Computed values

Task: estimate the r2SCAN meta-GGA result for ScGa(BO<sub>3</sub>)<sub>2</sub> (R-3).
Answer: atomic volume 9.3 Å³/atom

Task: estimate the r2SCAN+U result for MnAs<sub>2</sub>O<sub>4</sub> (P4<sub>2</sub>/mbc).
Answer: atomic volume 15.2 Å³/atom